Computed values

## α-cristobalite SiO2(101) with 4.9 single silanols per nm², band of the bend of OH bonded to Hf and Si (one mode per cell) at the reacting site before the step O-HfCl3* + iPrOH → O-HfCl2(OiPr)* + HCl (earlier: HfCl4 binds at O-H and loses Cl as HCl), 1.6 nm² cell
r2SCAN+rVV10 results
remark: such values missed their lab check in r2SCAN+rVV10
harmonic vibrational frequency: 1131 1/cm
harmonic frequency with H replaced by D: 870 1/cm